DFT results

Crystal	System	Functional	Remark	Result
unmodified HfO2(001) in the monoclinic phase	ordered monolayer of the phosphonic acid C8H19O3P (R-PO(OH)2 → RPO3H* + H*, R = octyl, H* on a surface anion)	optB88-vdW on rev-vdW-DF2 geometries	not checked against measurements; a small difference, which magnifies errors; at one density or more, protons moved, so the layer isn't quite the equation's product; at one density or more, includes a rearrangement of the surface	ΔE per added molecule (2.53 → 3.79 molecules/nm², ΔE < 0 favorable) -4.0 eV
bare W(110)	ordered monolayer of the carboxylic acid C7H6O2 (R-COOH → RCOO* + ½ H2, R = phenyl)	r2SCAN+rVV10 on rev-vdW-DF2 geometries	not checked against measurements; a small difference, which magnifies errors; at one density or more, a carboxylate has bent over, and binds through its carbon too	ΔE per added molecule (3.54 → 4.04 molecules/nm², ΔE < 0 favorable) -2.2 eV